Calculated properties

compound, method, remark, result
hexagonal Hf(10-10)/cubic antiperovskite Sr3BiN(110) interface, r²SCAN+rVV10 with HSE06 band edges, this method failed a lab check: a barrier's change between two metals on one substrate, hole Schottky barrier -0.08 eV
P21/m MoTe2(001) on R3m GeTe(11-20), r²SCAN+rVV10 with HSE06 band edges, this method failed a lab check: a barrier's change between two metals on one substrate, hole Schottky barrier -0.03 eV
amorphous Sc1O0.91N0.39 on monolayer WSe2, r²SCAN with hybrid band edges, a learned potential made the glass; this method failed its lab check, VBO (semiconductor − the insulator) 0.368 eV
cubic ScAl3(100)/rhombohedral GeTe(11-20) interface, r²SCAN+rVV10 with HSE06 band edges, this method failed a lab check: a barrier's change between two metals on one substrate, hole Schottky barrier 0.15 eV
tetragonal Pt2Si(100)/trigonal BaMg2Bi2(10-11) interface, r²SCAN+rVV10 with HSE06 band edges, this method failed a lab check: a barrier's change between two metals on one substrate, hole Schottky barrier 0.11 eV
4H-SiC–a-Al0.5Ca0.5O0.76N0.33 interface, r²SCAN with hybrid band edges, a learned potential made the glass; this method missed its lab check, VBO (semiconductor − the insulator) 1.047 eV
LaRh3 on Ge(001), r²SCAN with HSE06 band edges, this method failed its lab check, hole Schottky barrier 0.08 eV
4H-SiC–a-AlO0.6N0.6 interface, r²SCAN with hybrid band edges, a learned potential made the glass; this method missed its lab check, VBO (semiconductor − the insulator) 1.412 eV
Pd2Si/InAlP2(110) interface, r²SCAN with HSE06 band edges, this method failed a lab check: a barrier's change between two contacts on one III–V crystal; this method failed a lab check: a barrier's change between two nitrides or other such compounds on Si or Ge, hole Schottky barrier 0.97 eV
GaN–a-Ba0.8Ta0.2O1.3 interface, r²SCAN with hybrid band edges, a learned potential made the glass; this method missed its lab check, VBO (semiconductor − the insulator) 0.094 eV